First-principles data

Within r²SCAN, P substituting for Al at the Σ5 (210)[001] symmetric tilt grain boundary in CsCl-type NiAl (most stable site, one solute atom per 0.73 nm²) is found to have a solute-to-nearest-Ni distance for the P solute of 2.25 angstrom, a solute-to-nearest-Al distance for the P solute of 2.78 angstrom, a Bader charge of the P solute of -0.60 e and a P solute Voronoi volume of 12.4 Å^3.